Calculated properties

Compound & Symmetry & System & Functional & Formation enthalpy [eV] \\
\hline
Pt$_{2}$Te$_{3}$ & R-3c, No. 167 & neutral Te vacancy ($\mathrm{V_{Te}}$), 30-atom simulation cell, Te-rich chemical potentials & PBEsol & 1.9 \\
Zr$_{5}$Ru & P4/mmm, No. 123 & neutral Zr vacancy ($\mathrm{V_{Zr}}$) (site 1 of 3), 24-atom simulation cell, Zr-rich chemical potentials & r²SCAN & 2.4 \\